| Compound | Case | Functional | Remark | Result |
|---|---|---|---|---|
| Σ51(117)[1-10] symmetric tilt GB in fcc Cu | - | RPBE | not checked against measurements; the cut leaves faces that lie above the crystal's plain ones | work of separation of the interface 2.14 J/m^2 |
| Σ5 (210)[001] symmetric tilt grain boundary in rock-salt ZrN | - | DFT-PBEsol | not checked against measurements | work of separation of the interface 2.56 J/m^2 |
| (10-13)[1-210] symmetric tilt grain boundary in hcp Re | - | RPBE | not checked against measurements | work of separation of the interface 5.62 J/m^2 |
| 6.9 F atoms per nm² between two hcp Ru(10-10) crystals | bottom layer named first, in-plane close-packed directions parallel | DFT (r2SCAN) | this method missed its lab check; an idealized interface; a lower structure may exist | minimum work of separation 3.14 J/m^2 |
| Σ27 (552)[1-10] symmetric tilt grain boundary in fcc Ir | - | DFT-PBEsol | not checked against measurements | work of separation of the interface 4.70 J/m^2 |
| Σ83 (119)[1-10] symmetric tilt grain boundary in diamond-cubic Si | - | DFT-PBEsol | not checked against measurements; a lower structure may exist; may depend on the cell's size | work of separation of the interface 2.31 J/m^2 |
| the CsCl-type RhAl(110) / 8 N atoms per nm² / CsCl-type RhAl(110) junction | listed from the bottom up, close-packed rows parallel | RPBE | the same calculation in r2SCAN missed its lab check; an idealized interface | minimum work of separation 1.86 J/m^2 |
| the Σ51 (551)[1-10] symmetric tilt grain boundary in rock-salt TiC | - | DFT (r2SCAN) | not checked against measurements | work of separation of the interface 5.48 J/m^2 |
| (213) twin boundary in MnP-type NiSi | - | DFT-PBEsol | not checked against measurements | work of separation of the interface 3.36 J/m^2 |
| Σ83(119) STGB with tilt axis [1-10] in fcc Al | - | RPBE | not checked against measurements | work of separation of the interface 1.35 J/m^2 |
| the Σ21 (111) twist grain boundary in diamond-cubic Ge | - | hybrid DFT (HSE06) | not checked against measurements | work of separation of the interface 1.98 J/m^2 |
| the (031) twin boundary in C54 TiSi2 | with a the shortest axis and c the longest | DFT (r2SCAN) | not checked against measurements | work of separation of the interface 3.29 J/m^2 |